{"formula": "orthorhombic Al4AsSb3", "sg": "Pmm2", "xc": "HSE06", "relative energy E_rel (reference: I-42m ordering) [meV per atom]": 3.857}
{"formula": "orthorhombic BeCu2SiSe4", "sg": "Pmm2", "xc": "BEEF-vdW", "relative energy E_rel (reference: I-42m ordering) [meV per atom]": 32.18}
{"formula": "monoclinic MgGa2SiAs4", "sg": "C2", "xc": "PBEsol", "relative energy E_rel (reference: I-42m ordering) [meV per atom]": 22.15}
{"formula": "triclinic Cu2ZnSiTe4", "sg": "P1", "xc": "HSE06", "remark": "doubtful: it includes the strain energy of another functional's geometry", "relative energy E_rel (reference: I-42m ordering) [meV per atom]": 6.076}
{"formula": "Cu2HgSnTe4", "sg": "Aem2", "xc": "HSE06", "relative energy E_rel (reference: I-42m ordering) [meV per atom]": 10.73}
{"formula": "monoclinic Cu2CdGeTe4", "sg": "C2", "xc": "MACE-MPA-0 (machine-learned potential)", "relative energy E_rel (reference: I-42m ordering) [meV per atom]": 12.75}
{"formula": "orthorhombic MgHg3Se4", "sg": "Pmm2", "xc": "PBEsol", "relative energy E_rel (reference: I-42m ordering) [meV per atom]": -2.392}
{"formula": "Cu2CdSnTe4", "sg": "Aem2", "xc": "r2SCAN+SOC", "remark": "doubtful: it includes the strain energy of another functional's geometry", "relative energy E_rel (reference: I-42m ordering) [meV per atom]": 53.59}
{"formula": "tetragonal Rb2ZnGeSe4", "sg": "P4/nbm", "xc": "HSE06", "relative energy E_rel (reference: I-42m ordering) [meV per atom]": 10.01}
{"formula": "monoclinic AZTS", "sg": "C2", "xc": "r2SCAN50", "remark": "doubtful: it includes the strain energy of another functional's geometry", "relative energy E_rel (reference: I-42m ordering) [meV per atom]": -23.49}
{"formula": "NaZn2AlSe4", "sg": "Aem2", "xc": "r2SCANh", "remark": "doubtful: it includes the strain energy of another functional's geometry", "relative energy E_rel (reference: I-42m ordering) [meV per atom]": 23.27}
{"formula": "Mg2CuGaSe4", "sg": "Ama2", "xc": "ωB97X", "remark": "doubtful: it includes the strain energy of another functional's geometry", "relative energy E_rel (reference: I-42m ordering) [meV per atom]": 30.28}